Simulation summary

At the r2SCAN+rVV10 level, Cs10PdP4S16 (P42/mmc) shows a distance between the nearest phosphorus and sulfur atoms of 2.01 Å, a distance between the nearest palladium and sulfur atoms of 2.34 Å, a distance between the nearest cesium and palladium atoms of 3.28 Å and a distance between the nearest cesium and sulfur atoms of 3.46 Å. At the r²SCAN level, ilmenite-type ZnGeO3 (R-3) shows a distance between the nearest germanium and oxygen atoms of 1.87 Å and a distance between the nearest zinc and oxygen atoms of 1.99 Å. At the r²SCAN level, BaGe₂P₂ (No. 105) shows a distance between the nearest germanium and phosphorus atoms of 2.32 Å and a distance between the nearest barium and phosphorus atoms of 3.34 Å. At the r²SCAN level, Ba₅Pt₂O₉ (No. 150) shows a distance between the nearest platinum and oxygen atoms of 2.02 Å and a distance between the nearest barium and oxygen atoms of 2.59 Å. According to r²SCAN, BiMnO₃ (No. 15) has a distance between the nearest manganese and oxygen atoms of 1.93 Å and a distance between the nearest bismuth and oxygen atoms of 2.23 Å. At the r2SCAN+rVV10 level, Na₂PtBr₆ (No. 148) shows a distance between the nearest platinum and bromine atoms of 2.49 Å and a distance between the nearest sodium and bromine atoms of 2.93 Å. At the r2SCAN+rVV10 level, BiInSe (No. 62) shows a distance between the nearest indium and selenium atoms of 2.65 Å and a distance between the nearest bismuth and indium atoms of 2.88 Å.